crystal  symmetry  case  functional  remark  result
CaZrGeO5  P-1  N-on-O substitution, Wyckoff 2i, at 0.31 0.89 0.63 in direct coordinates  DD-RSH-CAM  further charges may be stable  trap level Et − Ev (3+/2+) 2.73 eV; trap depth Ec − Et (3+/2+) 4.60 eV; trap level Et − Ev (2+/+) 3.19 eV; trap depth Ec − Et (2+/+) 4.13 eV; trap level Et − Ev (+/0) 3.22 eV; donor ionization energy (+/0) 4.11 eV
CuGa2AsTe2  I-4m2  Cu-site vacancy  HSE  -  acceptor ionization energy (0/-) 0.03 eV; trap depth Ec − Et (0/-) 0.91 eV
hexagonal zinc telluride  P63mc  Zn on the Te site  r2SCAN+rVV10 with HSE06 band edges  -  trap level Et − Ev (-/2-) 1.72 eV; trap depth Ec − Et (-/2-) 0.62 eV
hafnium(IV) oxide  Pca21  pair made of a Ti-on-Hf substitution and a Hf-site vacancy  PBE0  Ti_Hf–v_Hf(-4) may not be converged; Ti_Hf–v_Hf(-5) may not be converged; Ti_Hf–v_Hf can rearrange into a lower defect  trap level Et − Ev (4-/5-) 5.06 eV
Li5La5Si4N12  P-4b2  La on Li's site, site 8i at 0.12 0.29 0.14, in the growth that favours it most  r2SCAN with HSE06 band edges  further charges may be stable  formation energy ΔEf with the Fermi level at the center of the bandgap 0.34 eV
distrontium rhodate  I41/acd  isolated In solute atom  r²SCAN  it replaces Rh; with a chemical potential of -1.2 eV for the replaced atom  solution enthalpy referenced to the pure solute element -2.51 eV
Na2UTe2O10  C2/m  (100) surface, Na-terminated, with O beneath, from the bulk band edges  HSE  -  EA 2.45 eV
tetragonal zirconium(IV) oxide  -  F interstitial migration, charge state -1  r²SCAN  With this defect the whole of the smaller supercell can distort from the tetragonal structure, and fall in r2SCAN by 0.4 eV; this method missed its lab check  E_mig for diffusion in three dimensions 1.34 eV
Cu2Al2SeS3  C2  Se-site vacancy, in the growth limit that most favours this defect  r2SCAN with HSE06 band edges  -  formation energy ΔEf with the Fermi level at the center of the bandgap 2.47 eV
SrCa2P2  P-3m1  O-on-P substitution  r2SCAN+rVV10 with HSE06 band edges  -  number of unpaired electrons (q = +1) 0.00; number of unpaired electrons (q = 0) 1
MgCd2ZnO4  Imma  Ho-on-Cd substitution, 4d site at (0.25, 0.25, 0.75)  HSE  further charges may be stable; 4f levels left out  trap level Et − Ev (+/0) 1.92 eV; donor ionization energy (+/0) 0.00 eV
quartz-type aluminum orthoarsenate  -  H in an interstitial position  DD-RSH-CAM  -  trap level Et − Ev (+/-) 6.51 eV; trap depth Ec − Et (+/-) 2.77 eV
hexagonal GST225  -  Sb-site vacancy  r2SCAN+rVV10 with HSE06 band edges  -  acceptor ionization energy (0/-) 0.00 eV; trap depth Ec − Et (0/-) 0.53 eV; trap level Et − Ev (-/2-) 0.00 eV; trap depth Ec − Et (-/2-) 0.53 eV; trap level Et − Ev (2-/3-) 0.01 eV; trap depth Ec − Et (2-/3-) 0.52 eV
CoPd2Se2  Ibam  (010) surface, Se-terminated, with Pd beneath  r²SCAN  -  atom-projected moment m of the Co atoms closest to the surface 1.31 μB
caesium dodecaborate  Fm-3  (111) surface, terminated by 3 H, with Cs beneath, from the bulk band edges  r²SCAN  -  VBM depth below vacuum 6.83 eV
C8H24Cl4N2Pb  Cmc21  (100) surface, H-terminated, with 2 H, C and C beneath  r2SCAN+rVV10  -  E_cleav 10.6 meV/Å²; mean in-plane tensile surface stress 0.0 N/m
diamond cubic Si  Fd-3m  Sb on Si's site next to Se on Si's site  r²SCAN  -  trap level Et − Ev (2+/+) -0.14 eV; trap level Et − Ev (+/0) 0.68 eV
GaAl3N4  P-43m  self-trapped hole (STH)  r²SCAN  no self-trapped carrier was found  energy gain upon self-trapping 0.00 eV
TmNi4Cd  F-43m  (100) surface, ending in half a plane of Cd over 2 Ni  r²SCAN  -  vacuum work function 4.36 eV
BaGe4O9  P321  (10-10) surface, ending in GeO2 over GeO2, from the bulk band edges  r²SCAN  -  VBM depth below vacuum 8.52 eV
Ag3AuF12  P-1  (1-10) surface, F-terminated, with F and F beneath  r²SCAN  -  mean in-plane tensile surface stress 0.6 N/m
AgZn3InS5  P1  In-site vacancy, 1a position (0.5, 0.74, 0.2), optimal growth conditions for forming this defect  r2SCAN with HSE06 band edges  further charges may be stable  E_form at the VBM (q = +3) 1.98 eV; E_form at the VBM (q = +2) 1.49 eV; E_form at the VBM (q = +1) 1.63 eV; E_form at the VBM (q = 0) 2.60 eV; E_form at the VBM (q = -1) 3.40 eV; E_form at the VBM (q = -2) 4.87 eV
Ag2CuFeF7  C2/c  (001) surface, terminated by a half-occupied layer of F, with F and F beneath  r2SCAN+U  -  average surface energy 0.36 J m⁻²; energy of occupied surface states above the valence band maximum 0.19 eV; depth of empty surface states below the conduction band minimum 0.16 eV; mean surface stress (fxx + fyy)/2 (tension positive) 0.6 N/m
stannite copper cadmium tin sulphide  -  electron self-trapping  r²SCAN  no self-trapped carrier was found  energy gain upon self-trapping 0.00 eV